Simulation summary

crystal  space group  case  measured  functional  remark  result
TiSi2(131) surface step SiHF3(ad) → SiHF2(ad) + F(ad) (Strukturbericht C54, Si/Ti-terminated, cell edges a < b < c)  -  -  -  rev-vdW-DF2  not checked against measurements  ΔE of reaction with adsorbates at infinite separation -0.79 eV
TiN (100), bare  -  reaction MoO2Cl2 → MoO2Cl* + Cl* at a full inhibitor layer of 3-hexyne (bound by hexyne → C6H9* + ½ H2; 2.8 per nm²), less one molecule per cell,, 10 Pa gas pressure, 1.78 nm² cell  -  transition-state theory on optB88-vdW//r2SCAN+rVV10  not checked against measurements; its electronic state is in doubt; the product can fall back, so it assumes a further step that takes 1 s; with estimated vibrations  log10 of the net turnover frequency in s⁻¹ at 250 °C, neglecting competing reactions -5.6; log10 of the net turnover frequency in s⁻¹ at 400 °C, neglecting competing reactions -4.1; log10 of the net turnover frequency in s⁻¹ at 550 °C, neglecting competing reactions -3.2
1,3-diisopropyltriazene adsorbed on α-cristobalite SiO2(101) with 4.9 single silanols per nm²  -  molecular adsorption, coverage 0.61 nm⁻²  -  r2SCAN+rVV10  this method missed its lab check  energy of adsorption, negative when adsorption is favorable -1.06 eV
amorphous InGaZnO4 of low density (4.75 g/cm³)  -  O atom (bonded to 2 Ga and 1 Zn at 1.84 to 1.95 Å), defect-free, quenched sample 6  -  HSE06 on r2SCAN geometries  such values missed their lab check; a learned potential made the glass  NQCC C_Q for ¹⁷O 4.94 MHz
bare monoclinic HfO2(-111)  -  N atom (in C2H6N; bonded to 2 C, and to 2 Hf of the surface) of the adsorbed product of the step SiMe3(NMe2) → SiMe3* + NMe2*, coverage 0.76 per nm²  -  HSE06 ΔSCF on r2SCAN+rVV10 geometries  its lab check passed, but had no case like this; the product may have lower forms  BE(N 1s) relative to E_vac of the surface prior to adsorption (single-line experimental calibration) 402.93 eV
amorphous In-Ga-Zn oxide (In:Ga:Zn = 2:1:1)  -  In atom (bonded to 5 O; to 6 O without the defect; 2.34 Å from the defect) at an O vacancy holding one H (charge +1; as H on metal; the missing O was bonded to 2 In and 2 Zn; nearest metals Zn at 1.8 Å, Zn at 2.0 Å, In at 2.3 Å, In at 2.6 Å and Ga at 3.4 Å)  -  HSE06 on r2SCAN geometries  such values missed their lab check, which had only other elements; a learned potential made the glass  C_Q (e²qQ/h) of ¹¹⁵In 337 MHz
gaseous TeEt2  -  name: diethyltellurium  -  B2GP-PLYP-D3(BJ)//ωB97X-D3(BJ)  not checked against measurements; the ion is at best metastable  AEA to a weakly bound anionic complex of fragments -0.31 eV; VDE of the anionic complex of weakly interacting fragments 1.77 eV
Rh  Fm-3m  (501) surface, unreconstructed, vicinal to (100)  Rh (Fm-3m): work function = 5 eV  r2SCAN+rVV10 on rescaled PBEsol geometries  not checked against measurements  work function 4.94 eV
hydroxylated monoclinic ZrO2(-111), with 4.5 bridging OH per nm²  -  surface O atom (bonded to 3 Zr, and to Hf of the adsorbate; 0.7 Å below the adsorbate-free surface's top heavy atom) beside intact adsorbed HfCl4, coverage 0.75 per nm²  -  r2SCAN ΔSCF on r2SCAN+rVV10 geometries  its lab check passed, but had no case like this; a bond of the surface opens  BE(O 1s) relative to E_vac of the surface prior to adsorption (single-line experimental calibration) 534.97 eV; oxygen 1s core-electron binding energy shift (ΔCEBE) from the same level in the substrate 0.31 eV; initial-state contribution to the O 1s core-level shift relative to the substrate peak 0.34 eV; final-state (screening) contribution to the O 1s binding energy shift from the substrate line -0.03 eV
Si  -  complex of a substitutional nitrogen dopant and nitrogen in an interstitial position, charge 0, atom: Si with 2 N at 1.77 Å and 2 Si at 2.50 Å, part of the defect  -  HSE06 ΔSCF on r2SCAN geometries  such values missed their lab check; one k-point can split like atoms by about 0.3 eV; the frozen core may make Si's shifts 10 to 20% too large  Si 2p core-level shift relative to the perfect crystal 1.39 eV
one Fe atom on a perfect, vacancy-free 1H-TaS2 ML sheet (freestanding)  -  -  -  RPBE on rev-vdW-DF2 geometries  the same calculation in r2SCAN+rVV10 missed its lab check  binding strength at the deepest site, measured from the isolated atom (positive if bound) 3.55 eV; transition-state energy for penetration relative to the free atom -0.92 eV
one Co atom incorporated in the a-SiC:H network with 42% H  -  q = +2, E_F = E_g/2 above the VBM, average of the lowest-energy sites of all cells  -  r2SCAN  not checked against measurements; the glass is a bond-switching model; charge or spin leaves the guest in some cells  solution energy with bulk cobalt as the reference state 4.14 eV; incorporation energy relative to an isolated Co atom -0.49 eV
dissociation of HfCl(OH) into Hf(OH) and Cl in the gas phase  -  -  -  PBE0-D3(BJ)//ωB97X-D3(BJ)  not checked against measurements; the spin-orbit correction may lower a closed shell slightly too much  bond cleavage energy at 0 K 5.09 eV
the gas-phase dissociative electron attachment e⁻ + SiMe3(NiPr2) → SiMe2(NiPr2) + CH3⁻  -  -  -  B2GP-PLYP-D3(BJ)//ωB97X-D3(BJ)  not checked against measurements  thermochemical threshold E_th(0 K) 3.81 eV
wurtzite ZnO  P63mc  interstitial N, charge +1, Cs symmetry, local vibrational mode: the highest of 2, mainly a stretch of O-N  -  r2SCAN  -  KE(defect N)/KE(mode) 0.53; squared amplitude of the normalised mass-weighted eigenvector on one O atom at a distance of 1.26 Å from the defect N 0.47; inclination to the c axis of the motion of the nitrogen atom in the defect 55 deg
the aqueous oxidation of the Si-Si bond of SiH2(SiH3)-SiH3 (a cluster model of silicon) by Br2  -  3 further explicit waters, etchant at 1 mol/L, one-step oxidation  -  ωB97M-V/SMD//B3LYP-D4  this method missed its lab check  Gibbs energy change ΔG for forming the prereaction complex from the separated reactants at 25 °C 30.1 kJ/mol; Gibbs energy of the transition state relative to the separated reactants (Si-Br forms, Si-O forms, Si-Si breaks and Br-Br breaks, 25 °C) 88.9 kJ/mol; ΔG(separated reactants → product complex) at 25 °C -281.9 kJ/mol
cyclo[CH(O)CH2CH2CHCHCH]* → chd* + O* on Ru(10-15)  -  chd: 1,3-cyclohexadiene  -  rev-vdW-DF2  this method missed its lab check  E_TS − E_IS, with the adsorbed reactant as initial state 0.34 eV
a 5-atom Ag cluster on bare ZrN(100)  -  unreacted with the surface  -  r2SCAN+rVV10  this method missed its lab check; a larger cell may hold a lower, longer shape; the program warned about an electronic state  energy of the heaped or upright form less the flat-lying form 0.54 eV
H-terminated 4H-SiC(11-20)  -  reaction SiCl2(g) + H* → SiHCl2* (insertion in a surface bond) at a surface Si atom, cell cross-section 1.07 nm² parallel to the surface  -  rev-vdW-DF2//r2SCAN+rVV10  not checked against measurements  adsorption energy before reaction (negative if bound) -0.54 eV; E_rxn (product vs. separated reactants) -1.38 eV
GaN (wurtzite), Gd content 4.17% of cation sites  -  zero stress, one Ga46Gd2N48 special quasirandom structure (SQS)  -  PBEsol  not checked against measurements  open-circuit longitudinal sound velocity along the c axis 7.54 km s⁻¹
theta-Al2O3  -  migration of the F(O)–V(O) pair, path: the lowest for long-range travel along one line, charge +3  -  HSE06  the pair may not be bound; a rival form or path lies close; not checked against measurements  migration volume ΔV_m = ∂E_m/∂P 1.6 Å^3; dE_m/dε for in-plane biaxial strain, (001) plane (ε > 0 in tension) -19 meV/%; dE_m/dε (uniaxial stress ∥ [100], tensile ε > 0) 107 meV/%
hydrogenated amorphous carbon with 36 atomic percent hydrogen (simulated as C96H54)  -  one CO2 molecule, migration bottleneck of one amorphous cell, 21 C in the ring, nearest atom of the unperturbed glass 1.52 Å from the centre, shortest contact O···H = 1.83 Å, at the saddle point  -  r2SCAN+rVV10  the glass is a bond-switching model; for the intact gas, which may also react with the glass  net charge of the molecule from Bader analysis -0.08 e; longest molecular bond length 1.167 Å; maximum displacement magnitude among the glass matrix atoms 0.68 Å; strain energy stored in the glass 0.69 eV
gaseous CH2FCF3  -  name: 1,1,1,2-tetrafluoroethane  -  ωB97M-V//ωB97X-D3(BJ)  -  AIE 11.92 eV
LiCaSi2  Pnma, No. 62  r2SCAN-optimized geometry with lattice parameters b < a < c  -  HSE06 + Boltzmann transport with a constant mean free path  the same calculation in r2SCAN missed its lab check; so anisotropic that a polycrystal's value can lie far from the mean  apparent carrier concentration from the magnitude of the mean Hall coefficient at 295 K 1.02 ×10²² cm⁻³; Hall mobility at 295 K divided by the mean free path in nm 2.19 cm²/Vs
Al3Ti  I4/mmm, No. 139  stoichiometric composition, Strukturbericht D0_22  -  r2SCAN + transition-state theory with r2SCAN vibrations  this method missed its lab check on diffusion in compounds; uses lower magnetic states in which it wasn't relaxed; a lower path may exist  E_a(D_f.u., ∥ c, 300 °C) for net transport of whole formula units, non-tracer 5.36 eV; base-10 logarithm of the formula-unit diffusion coefficient for net, non-tracer transport parallel to c, in cm²/s, at 100 °C -70.2; base-10 logarithm of the formula-unit diffusion coefficient for net, non-tracer transport parallel to c, in cm²/s, at 300 °C -45.0; base-10 logarithm of the formula-unit diffusion coefficient for net, non-tracer transport parallel to c, in cm²/s, at 400 °C -38.0; pre-exponential term of the formula-unit diffusion coefficient for net transport in the c direction (not a tracer diffusivity) 100 cm²/s; diffusional activation volume, net transport of stoichiometric formula units rather than tracer, c direction 1.25 atomic volumes
180° polarization domain wall on (10-10) in wurtzite-structure Al0.917Gd0.083N  -  zigzag inversion domain wall IDB*, one random distribution of the alloying elements, 216 sites in the model  -  PBEsol on r2SCAN+rVV10 geometries  not checked against measurements  domain wall formation energy per unit area 183 mJ/m²; average activation energy per unit wall area for moving a flat domain wall by one step 490 mJ/m²
2H-WSe2  P63/mmc, No. 194  substitutional potassium on the tungsten site  -  r2SCAN+rVV10 with HSE06 band edges  -  0–0 transition energy for hole capture starting from charge state -2 0.89 eV; lattice relaxation energy for hole capture by the -2 charge state 0.04 eV; luminescence band width at 300 K for capture of a hole by the defect with charge -2 0.11 eV
an O vacancy in a stack of monoclinic HfO2(010) between TiN(001) electrodes with 3.7 more O per nm²  -  9.2 Å from the electrode's outer plane at interface 2, in the monoclinic HfO2, at a site bonded to 3 Hf, 9.4×10¹³ per cm²  -  HSE06  one site in one model; another charge is nearly as low  number of electrons transferred from the defect to the electrode (Bader) 1.18; shortest Hf–Hf interatomic distance across the vacancy 3.67 Å
HF/β-Si3N4(0001) (adsorbed amount 2.7 nm⁻², surface groups before adsorption: 6.0 F/nm² and 6.0 NH/nm²)  -  simulation cell with a 1.50 nm² cross-section parallel to the surface  -  RPBE//r2SCAN+rVV10  a rebuilt layer, which a real surface needn't reach  vacuum level shift relative to the unmodified surface, referenced to the electrostatic potential deep in the slab -0.03 eV
self-trapped holes (a peroxide at charge +2) in amorphous In-Ga-Zn oxide (In:Ga:Zn = 1:4:1)  -  charge +2, as a peroxide ion, with O bonded to In at 2.23 Å, Ga at 2.31 Å, and O bonded to Ga at 1.92 Å, Zn at 2.13 Å  -  r2SCAN  a learned potential made the glass; the holes would rather be in the valence band  bond length d(O-O) 1.488 Å; ω_max of the defect (harmonic, host fixed) 866 cm^-1; mean QTAIM charge of those O atoms -0.71 e
single Au atom adsorbed on the (10-1) surface (Al/Au termination) of P21/m-structured AuAl  -  ideal cleavage, energetically preferred termination, indexed in the cell with β = 92°  -  PBEsol + transition-state theory with r2SCAN vibrations  the same calculation in r2SCAN missed its lab check on pure metals' adatoms; may depend on the cell's size; this ideal face wouldn't be stable in equilibrium  log10 of the defect diffusion coefficient along [010] in cm²/s at 300 °C -3.3
wurtzite CdSe  -  tungsten in an interstitial position  -  r2SCAN+rVV10  -  Bader charge on W for defect charge state q = +3 1.25 e; Bader charge on W for defect charge state q = +2 1.10 e